Crystal; Space group; Case; Functional; Au quadrupole splitting [mm/s]; Electric field gradient (EFG) Vzz at gold nuclei [×10²¹ V/m²]; Quadrupole asymmetry parameter for gold
Cs2NaAuBr6; I4/mmm; 197Au Mössbauer spectrum; r2SCAN+rVV10; -1.63; -15.4; 0.00